Computed values

Sc₃SeS₂(0 0 1) surface (#71), film 5.6 angstroms in thickness
functional: LDA
computed energy gap: 0.00 eV

VS (#187)
functional: LDA
computed energy gap: 0.00 eV

fluorite-type RaF₂
functional: HSEsol
computed energy gap: 7.79 eV

YMoN₃(1 0 0) surface (#40), film 3.7 angstroms in thickness
functional: HSE06
computed energy gap: 2.38 eV

CdZn4Se3Te2 (Imm2)
functional: HSE06
computed energy gap: 1.83 eV

Pt₃Cu₄(1 0 0) surface (#139), film 5.5 angstroms in thickness
functional: r2SCAN+SOC
computed energy gap: 0.00 eV

Nb2CuCS2 (P3m1)
functional: vdW-DF3-opt1
computed energy gap: 0.00 eV

Ba₂NiO₄(0 0 1) surface (#139), film 19.3 angstroms in thickness
functional: PBEsol
computed energy gap: 0.00 eV